Computed values

a (100)-oriented HfPtGe<sub>2</sub> surface (Pmn2<sub>1</sub>) (3.8 Å slab) was studied in r²SCAN+rVV10+SOC (remark: doubtful: it includes the strain energy of another functional's geometry), where its surface energy γ equals 1.51 J/m^2.
Within PBE, neutral Mn on the Ir site in Mn<sub>3</sub>Ir (P6<sub>3</sub>/mmc) (24-atom supercell) is found to have an average outward movement of the atoms coordinating the defect site of -0.041 angstrom and a maximum host-atom displacement of 0.051 angstrom.
Within rSCAN, diamond-cubic germanium is found to have a computed energy gap of 0.34 eV.
Within PET-MAD-S 1.6 (machine-learned potential), Ta substituting for Nb in rhombohedral KNbO3 (R3m) (1 in 7) is found to have a ΔE<sub>sub</sub> of -0.75 eV.
ordered Zn<sub>0.5</sub>Cd<sub>0.5</sub>Te (P-4m2) was studied in HSE06@PBE, where its computed energy gap equals 1.88 eV.
Within r2SCAN, NbRuCoAl (P4mm) is found to have a computed energy gap of 0.00 eV.
Within PBEsol, a (001)-oriented FeSi-type ruthenium monosilicide surface (P2<sub>1</sub>3) (7.0 Å slab) is found to have a surface energy γ of 2.41 J/m^2.
Within SevenNet-l3i5 (machine-learned potential), KRb3Ta4O12 (Cm) is found to have a VRH shear modulus G of 26.09 GPa, an isotropic Young's modulus in the Voigt–Reuss–Hill (VRH) scheme of 68.76 GPa, a highest Γ-point phonon frequency of the simulation cell of 848.2 cm-1, a mixing enthalpy with respect to C2/m RbTaO<sub>3</sub> and C2/m KTaO<sub>3</sub> of -0.182 meV atom⁻¹, an isotropic Poisson ratio (VRH) of 0.318 and a longitudinal sound velocity v<sub>l</sub> (polycrystalline) of 4.071 km/s.
Ni<sub>3</sub>RuGeSi (Pmn2<sub>1</sub>) was studied in PBEsol, where its ΔH<sub>f</sub> equals -0.45 eV atom⁻¹.
Within LDA, a (001)-oriented Na<sub>4</sub>OBr<sub>2</sub> surface (I4/mmm) (7.3 Å slab) is found to have an ionisation energy of 4.54 eV.
Within SevenNet-0+D3(BJ) (machine-learned potential), the (11-20) surface of Zn5SSe2Te2 (R3m) (6.1 Å film) is found to have a surface energy γ of 0.49 J/m^2.
Within LDA, a neutral Ge vacancy defect (site 1 of 2) in CuGaGe<sub>2</sub>O<sub>6</sub> (R3) (40-atom supercell) (remark: doubtful) is found to have a DOS within ~0.4 eV of E<sub>F</sub> of 0.288 states/eV per atom.
YAl<sub>2</sub>N<sub>3</sub> (P-3m1) was studied in PBE, where its cell parameter a equals 3.110 angstrom, its c equals 7.559 angstrom, its volumetric mass density equals 4.849 g/cm3, its average distance from each atom to its closest neighbor equals 2.157 angstrom and its min. internuclear distance equals 2.117 angstrom.
A vanadium-for-Ti substitution in Ti<sub>2</sub>CN (R-3m) (substituted fraction x = 1/14) was studied in PBE, where its ΔE<sub>sub</sub> equals 1.22 eV.
Within PBE+D4, a 2D sheet of GaTeCl (Pnnm) (number of layers: 2) is found to have an ionisation energy of 6.53 eV.
Within PBE, Co<sub>4</sub>MnW<sub>3</sub>P<sub>4</sub> (Pm) is found to have a volumetric mass density of 11.11 g/cm3, an average distance from each atom to its closest neighbor of 2.280 angstrom, a cell parameter a of 5.887 angstrom, a cell length b of 3.647 angstrom, a c of 6.727 angstrom and a ∠(a, c) of the conventional cell of 90.28 degrees.